{"formula": "Y2AlGaO6", "sg": "R3, rhombohedral", "xc": "PBEsol", "remark": "doubtful", "hole conductivity effective mass (directional harmonic mean) [m0]": 1.808}
{"formula": "Ge2Sc2SeTe4", "sg": "Cm", "xc": "r2SCAN", "hole conductivity effective mass (directional harmonic mean) [m0]": 0.166}
{"formula": "ordered Sn1.5Si1.5N4", "sg": "Pm, monoclinic", "case": "+2.4% (010) biaxial strain, out-of-plane dimension fixed", "xc": "revTPSS", "remark": "doubtful", "hole conductivity effective mass (directional harmonic mean) [m0]": 1.921}
{"formula": "ScGaAlN3", "sg": "Imm2", "xc": "PBEsol", "hole conductivity effective mass (directional harmonic mean) [m0]": 0.490}
{"formula": "α-cesium antimony chloride", "sg": "P321, trigonal", "case": "(11-20) plane strained biaxially by -2.25%", "xc": "GLLB-SC", "hole conductivity effective mass (directional harmonic mean) [m0]": 0.927}
{"formula": "Hf3SnO8", "sg": "I-42m", "xc": "PBEsol", "hole conductivity effective mass (directional harmonic mean) [m0]": 1.496}
{"formula": "ordered Ti0.5Zr0.5O2", "sg": "R-3m, rhombohedral", "xc": "LAK", "hole conductivity effective mass (directional harmonic mean) [m0]": 0.656}
{"formula": "Mg2GeSiO6", "sg": "Cc, monoclinic", "case": "+2.4% uniaxial strain parallel to [010]", "xc": "r2SCAN", "hole conductivity effective mass (directional harmonic mean) [m0]": 3.944, "energy relative to the unstrained structure [meV/atom]": 2.065, "uniaxial stress (tension positive) [GPa]": 2.624}
{"formula": "cubic cadmium fluoride", "case": "in the CaF2 lattice", "xc": "rev-vdW-DF2", "hole conductivity effective mass (directional harmonic mean) [m0]": 2.741}
{"formula": "silver indium tungstate", "sg": "I-4, tetragonal", "xc": "PBEsol+U", "remark": "doubtful", "hole conductivity effective mass (directional harmonic mean) [m0]": 8.359}
{"formula": "TiSiC2", "sg": "P63mc", "xc": "LDA", "remark": "doubtful", "hole conductivity effective mass (directional harmonic mean) [m0]": 1.556}
{"formula": "CuScW2O8", "sg": "P2, monoclinic", "xc": "LAK", "remark": "doubtful", "hole conductivity effective mass (directional harmonic mean) [m0]": 2.236}